Crystal	Symmetry	Functional	Remark	Result
ordered GaP$_{0.25}$As$_{0.25}$Sb$_{0.5}$	Amm2	r²SCAN	-	electron effective mass m* 0.05 m₀
Y$_{2}$SbO$_{2}$	I4/mmm	HSE	without LO-TO splitting	top zone-centre optical mode 550 cm-1